Computed values

ordered In0.2Ga0.6Al0.2As in C2, no. 5, C2 ordering, 50% unlike pairs
functional: PBE+D3
conduction-band effective mass: 0.04 m_e